Simulation summary

HfO₂ (polar orthorhombic Pca2₁) doped with Ba on 3.12% of the cation sublattice and charge-balanced by vacancies on 1.56% of O sites (in-plane cell vectors of the polar phase's (001) plane scaled by -1% biaxial strain, own orientation of lowest energy, one special quasi-random Hf₃₁BaO₆₃ cell) was studied in HSE06 on r2SCAN+rVV10 geometries (remark: not checked against measurements), where its HOMO offset relative to the polar Pca2_1 film, with levels aligned at the anions equals 0.00 eV and its conduction band minimum relative to that of the polar Pca21 film (aligned at the anions) equals 0.00 eV. Within HSE06 on r2SCAN+rVV10 geometries, monoclinic (P21/c) ZrO2 with Sr on 3.12% of the cation sites and compensating vacancies on 1.56% of the O sites (clamped to the polar phase's (001) plane at +3% biaxial strain, in its own lowest orientation, one quasi-random Zr31SrO63 cell) (remark: not checked against measurements) is found to have a HOMO offset relative to the polar Pca2_1 film, with levels aligned at the anions of -0.03 eV and a conduction band minimum relative to that of the polar Pca21 film (aligned at the anions) of 0.27 eV. Within HSE06 on r2SCAN+rVV10 geometries, Ce-substituted Pbca HfO₂ (antipolar orthorhombic), Ce/(all cations) = 6.25% (in-plane cell vectors of the polar phase's (111) plane scaled by +1% biaxial strain, own orientation of lowest energy, one special quasi-random Hf₃₀Ce₂O₆₄ cell) (remark: not checked against measurements) is found to have a HOMO offset relative to the polar Pca2_1 film, with levels aligned at the anions of -0.09 eV and a conduction band minimum relative to that of the polar Pca21 film (aligned at the anions) of -0.02 eV. monoclinic (P21/c) HfO2 (clamped to the polar phase's (011) plane at -3% biaxial strain, in its own lowest orientation) was studied in HSE06 on r2SCAN+rVV10 geometries (remark: not checked against measurements), where its HOMO offset relative to the polar Pca2_1 film, with levels aligned at the anions equals -0.12 eV and its conduction band minimum relative to that of the polar Pca21 film (aligned at the anions) equals -0.26 eV. Within HSE06 on r2SCAN+rVV10 geometries, polar orthorhombic (Pca21) Hf0.5Zr0.5O2 with Ti on 6.25% of the cation sites (clamped to the polar phase's (001) plane at -3% biaxial strain, in its own lowest orientation, one quasi-random Hf15Zr15Ti2O64 cell) (remark: not checked against measurements) is found to have a HOMO offset relative to the polar Pca2_1 film, with levels aligned at the anions of -0.11 eV and a conduction band minimum relative to that of the polar Pca21 film (aligned at the anions) of -0.10 eV. Within HSE06 on r2SCAN+rVV10 geometries, ZrO₂ + 3.12 at.% Mg (cation basis), orthorhombic Pbca, antipolar, with 1.56% of O sites empty to balance the dopant charge (in-plane cell vectors of the polar phase's (111) plane scaled by -1% biaxial strain, own orientation of lowest energy, one special quasi-random Zr₃₁MgO₆₃ cell) (remark: not checked against measurements) is found to have a HOMO offset relative to the polar Pca2_1 film, with levels aligned at the anions of -0.10 eV and a conduction band minimum relative to that of the polar Pca21 film (aligned at the anions) of -0.01 eV. polar orthorhombic (Pca21) ZrO2 (clamped to the polar phase's (111) plane at -1% biaxial strain, in its own lowest orientation) was studied in HSE06 on r2SCAN+rVV10 geometries (remark: not checked against measurements), where its HOMO offset relative to the polar Pca2_1 film, with levels aligned at the anions equals 0.00 eV and its conduction band minimum relative to that of the polar Pca21 film (aligned at the anions) equals 0.01 eV. antipolar orthorhombic (Pbca) HfO2 with Ti on 6.25% of the cation sites (clamped to the polar phase's (111) plane at +3% biaxial strain, in its own lowest orientation, one quasi-random Hf30Ti2O64 cell) was studied in HSE06 on r2SCAN+rVV10 geometries (remark: not checked against measurements), where its HOMO offset relative to the polar Pca2_1 film, with levels aligned at the anions equals 0.02 eV and its conduction band minimum relative to that of the polar Pca21 film (aligned at the anions) equals -0.22 eV. t-ZrO₂:Sc (P42/nmc) with 6.25% Sc on the cation sublattice and 1.56% charge-compensating V_O on the O sublattice (in-plane cell vectors of the polar phase's (111) plane scaled by +2% biaxial strain, own orientation of lowest energy, one special quasi-random Zr₃₀Sc₂O₆₃ cell) was studied in HSE06 on r2SCAN+rVV10 geometries (remark: not checked against measurements; the tetragonal cell is distorted, and is tetragonal only on average), where its HOMO offset relative to the polar Pca2_1 film, with levels aligned at the anions equals -0.07 eV and its conduction band minimum relative to that of the polar Pca21 film (aligned at the anions) equals 0.36 eV.